First-principles data

crystal	space group	system	lab value	method	result
SnHfSiO6	P2, #3	at p = 4.5 GPa	-	HSE06@PBE	theoretical E_gap 5.33 eV
ordered Na0.25Li0.75Ta0.5Nb0.5O3	Cm, #8	ε_biax = +1.5% in the (001) plane	-	DFT (PBE)	longest center-to-vertex distance in the O coordination polyhedron 2.486 Å; strain along the (001) plane normal -1.075 %
GeHfO2S	P4/mmm, #123	-	-	AM05	volume 16.4 Å3/atom
CaCl2	Fm-3m, #225	ε_biax = +1% in the (001) plane	unstrained CaCl2 (Pnnm): band gap = 10.5 eV (single crystal, XPS and quantum yield)	HSE06+D3(BJ)	theoretical minimum vertical band gap 6.227 eV
SrHfO3	Imma, #74	ε_biax = -3% in the (001) plane	unstrained SrHfO3 (cubic perovskite, Pm-3m): band gap = 6.1 eV	HSE06@PBE	theoretical E_gap 5.62 eV
ordered In0.6Ga0.4P	I-4m2, #119	-	-	DFT (PBE)	volume 24.1 Å3/atom
Ag2CdTl	Pmm2	-	-	DFT (PBE)	cell parameter a 3.281 Å; b 4.861 Å; c-axis lattice parameter 5.373 Å; crystallographic density D_x 10.32 g/cm^3; nearest-neighbor distance averaged over all atoms 3.006 Å; shortest Cd–neighbor distance in the first coordination shell 2.978 Å
NbMoCo6	P-6m2, #187	-1.5% axial strain in the [0001] direction	-	DFT (PBE)	volume 11.6 Å3/atom